DFT (r2SCAN) run on trigonal Ni7Au2 in P-31m, trigonal finished: D(EF) with spin-orbit interaction = 1.22 per eV per atom
DFT (r2SCAN) run on BiAuO2 in P21/m finished: formation energy = -0.82 eV/atom
r2SCAN shifted to the HSE06 gap run on rhombohedral Ba2HfTiS6 in R-3m, rhombohedral finished: calculated offset of the absorption onset above the band gap = 0.51 eV, threshold energy for direct absorption of 10 per micrometer = 1.71 eV, coefficient of direct absorption for 589 nm light = 28 per μm, ideal PCE at 0.5 μm absorber thickness (direct transitions only) = 17.1 %
r2SCAN+U run on Ag5CuF8 in I-4 finished: Ag 4d orbital occupancy per atom = 9.8, silver 4d band centre (filled states only, valence band top at zero) = -1.49 eV, Cu 3d orbital occupancy per atom = 9.1, copper 3d band centre (filled states only, valence band top at zero) = -3.72 eV, F 2p orbital occupancy per atom = 5.7, fluorine 2p band centre (filled states only, valence band top at zero) = -3.85 eV
DFT (r2SCAN) run on tetragonal CeIr2Si in I41/amd, tetragonal finished: bulk modulus B = 170 GPa
DFT (r2SCAN) run on tetragonal SmRe4Si2 in P42/mnm, tetragonal finished: optical dielectric constant (real part, 633 nm) = 12, imaginary part of the dielectric constant at a wavelength of 633 nm = 21
DFT (r2SCAN) run on ω-zirconium in P6/mmm, hexagonal finished: unscreened plasma frequency = 3.90 eV, RMS Fermi velocity = 3.99 ×10⁵ m/s, product of resistivity and mean free path = 13.7 ×10⁻¹⁶ Ω m², plasma frequency along the direction where it is lowest = 3.89 eV, max. plasma freq. = 3.93 eV, product of bulk resistivity and mean free path (ρ0λ) along the optimal axis = 13.4 ×10⁻¹⁶ Ω m²
DFT (r2SCAN) run on monoclinic Ba6Ca2Ru3TaO18 in Cm, monoclinic finished: ΔE to next VB (same spin) = 0.06 eV